Task: estimate the MS2 result for sulfur replacing selenium (S(Se)) in a sheet of Sb2SeTe2 (on 1 of 7 sublattice sites).
Answer: computed largest gap near EF 0.863 eV and computed HOMO-LUMO energy gap ΔEHL 0.863 eV

Q: What does HSEsol give for GaInO3 [No. 161]?
A: The computed largest gap near EF is 2.997 eV and the computed HOMO-LUMO energy gap ΔEHL is 2.997 eV.
Experimentally, GaInO3 (β-Ga2O3 type, C2/m) has a band gap of 3.3 eV (approximate).